First-principles data

Pnma LaGaO₃(110) grown on P6₃/mmc MoSe₂(0001) by r²SCAN+rVV10 -> work of separation 0.364 J/m², shortest distance across 3.13 Å, interface dipole -0.109 eV
film of Cmc2₁ Cs₂Se₃(010) on Fd3̄m Si(110), fit 3 by r²SCAN+rVV10 with HSE06 band edges -> valence offset (film less substrate) -0.693 eV, conduction offset (film less substrate) -0.170 eV
Pm3̄m PrCd(100) on I4mm Pb₂ZrTiO₆(100) [perovskite (110)] by r²SCAN+rVV10 with HSE06 band edges (remark: this method failed a lab check: a barrier's change between two metals on one substrate; 4f levels left out) -> hole barrier 2.95 eV
Mo(110) on NaCl(110) (rock salt structure) by r²SCAN+rVV10 with HSE06 band edges -> electron barrier 1.79 eV
Ti/a-Al₂O₃ interface by r²SCAN with HSE06 band edges (remark: a learned potential made the glass; doubtful) -> hole barrier 4.62 eV
Fd-3m Si(111) on C2/c BiVO4(110) by r²SCAN+rVV10 with HSE06 band edges -> valence offset (film less substrate) 2.37 eV, conduction offset (film less substrate) 0.347 eV
film of F4̄3m InAs(111)A on R3̄m KErTe₂(0001), fit 2 by r²SCAN+rVV10 with HSE06 band edges (remark: 4f levels left out) -> valence offset (film less substrate) -0.0204 eV, conduction offset (film less substrate) -1.38 eV
film of Cmc2₁ BaMgF₄(010) on Pbam Bi₂Al₄O₉(100) by r²SCAN+rVV10 with HSE06 band edges -> valence offset (film less substrate) -2.94 eV, conduction offset (film less substrate) 2.67 eV